Calculated properties

formula, space group, case, functional, remark, result
rutile TiO2, P42/mnm, "Rh on Ti's site, charge 0, spin 1/2, about C2h symmetry, nucleus: Ti with 6 O at 1.92 to 1.99 Å, 3.58 Å from the atom with the most spin, mean of 4 alike", PBEsol on HSE06 geometries, hardly checked against measurements for such a metal, isotropic ⁴⁷Ti hyperfine coupling a 0.76 MHz; axial ⁴⁷Ti hyperfine coupling b (A∥ = a + 2b) -0.09 MHz
tetragonal strontium titanate, I4/mcm, "Re at the Ti position (Re(Ti)), charge 0, spin 3/2, about C4h symmetry, nucleus: Ti with 6 O at 1.93 to 1.96 Å, 3.92 Å from the atom with the most spin, mean of 6 alike", r²SCAN on HSE06 geometries, "hardly checked against measurements for such a metal; much of the isotropic part may be the PAW potential's error; some of the distortion may be the host's own; the orbital term is left out, and may be large; in a test radical the isotropic part was over 25% off the all-electron value", isotropic ⁴⁷Ti hyperfine coupling a 0.82 MHz
monoclinic hafnium oxide, -, "S-Ti pair (S(O)–Ti(Hf)), charge -2, spin 1, on the O site with 3 Hf at a mean 2.08 Å, about C1 symmetry, nucleus: Ti with 6 O at 2.16 to 2.31 Å and 1 S at 2.33 Å, part of the defect and with the most spin", PBEsol on HSE06 geometries, "transition-metal guests' couplings missed their lab check; much of the isotropic part may be the PAW potential's error; the orbital term is left out, and may be large", isotropic ⁴⁷Ti hyperfine coupling a 25.1 MHz